First-principles data

Ta2VFe3 [P63/mmc] | optB88-vdW (remark: doubtful: it includes the strain energy of another functional's geometry) | formation energy -0.2 eV per atom
monoclinic Fe<sub>2</sub>PtCo<sub>2</sub>Ni<sub>2</sub> [C2/m, monoclinic] | MACE-MPA-0 (machine-learned potential) (remark: without LO-TO splitting) | highest zone-center phonon 227 cm⁻¹
monoclinic La<sub>2</sub>AlLuO<sub>6</sub> [Pm, monoclinic], ε_[001] = -1%, uniaxial | PET-OMat-S (machine-learned potential) | energy relative to the unstrained cell 0.581 meV/atom | uniaxial stress, positive in tension -0.024 GPa
Al4ZrTi2O12 [R-3] | LAK | electron effective mass 2.86 electron masses
monoclinic ordered In<sub>0.8</sub>Al<sub>0.2</sub>P<sub>0.4</sub>Sb<sub>0.6</sub> [C2, monoclinic], under +5.4% shear between [001] and [010] | TASK | computed band gap 1.2 eV
YTi2As3 [I4/mmm] | HSE06 (remark: doubtful: it includes the strain energy of another functional's geometry) | formation energy -1.1 eV per atom
orthorhombic Ag<sub>3</sub>NbSeTe<sub>3</sub> [Ima2, orthorhombic], Cm-type order, 42% pairs of dissimilar atoms | GGA-PBEsol (remark: doubtful) | electron effective mass 1.00 electron masses
ZrGeO4 [I41/a], -1.5% biaxial strain in the (001) plane | LDA | computed smallest direct gap 4.206 eV
La2PtNi [Pmc21] | r²SCAN | computed band gap 0.0 eV
tetragonal Mg<sub>2</sub>Sc<sub>2</sub>Cu [I4/mmm, tetragonal] | HSE06 | density of states within about 0.2 eV of the Fermi level 0.365 states/eV per atom
rhombohedral LiYbSe<sub>2</sub> [R-3m, rhombohedral] | BEEF-vdW | lowest optical phonon at the zone centre (negative if imaginary) -134.4 cm⁻¹
Sr2YBiO2Te3 [Cm] | r²SCAN | hole mass (harmonic mean over directions) 0.575 m_e